DFT results

When monoclinic Li6YLuAs4 [C2/m, #12] is calculated with HISS, the average volume per atom is 17.1 Å^3/atom.
We ran DFT-PBEsol on triclinic Ag2HgBr2I2 [P1, #1] and found that its average volume per atom is 33.3 Å^3/atom.
We ran N12 on rhombohedral Ga5PAs3Sb [R3m, #160] and found that its average volume per atom is 23.1 Å^3/atom.
When hexagonal WMoSe4 [P-6m2, #187] is calculated with r2SCAN+rVV10, the average volume per atom is 20.7 Å^3/atom.
When CaRuPb2O6 [R-3] is calculated with DFT-r2SCAN, the average volume per atom is 13.8 Å^3/atom.
We ran PET-MAD-S 1.6 (machine-learned potential) on orthorhombic RbLiTa2O6 [Pmm2, #25] and found that its average volume per atom is 12.9 Å^3/atom.
We ran optB88-vdW on cubic ZrCoZnIn [F-43m, #216] and found that its average volume per atom is 16.4 Å^3/atom.
We ran EAM (force field) on tetragonal Zr2CuAl2 [P4/mbm, #127] and found that its average volume per atom is 18.5 Å^3/atom.
When tetragonal Ca2Zn3S4Se [I-4m2, #119] is calculated with PBE0, the average volume per atom is 24.4 Å^3/atom.
When tetragonal AuAg2Zn [P4/mmm, #123] is calculated with optB88-vdW, the average volume per atom is 17.0 Å^3/atom.
We ran DFT-HSE06 on tetragonal GdSnC [P4/nmm, #129] (remark: doubtful: it relaxed to a cell whose proportions differ from the given one's by over 8%) and found that its average volume per atom is 21.5 Å^3/atom.
We ran DFT-PBEsol on orthorhombic CaY3 [Pmm2, #25] and found that its average volume per atom is 32.6 Å^3/atom.
When rhombohedral In2Al5As4P3 [R3m, #160] is calculated with DFT (LDA), the average volume per atom is 22.7 Å^3/atom.
We ran DFT-PBEsol on Pt3In2S2 [R-3m] and found that its average volume per atom is 18.8 Å^3/atom.
We ran DFT-HSE06 on monoclinic ScGaN2 [P2/m, #10] and found that its average volume per atom is 10.4 Å^3/atom.
We ran DFT-r2SCAN on tetragonal SrAg2S2 [I4_1/amd, #141] and found that its average volume per atom is 23.9 Å^3/atom.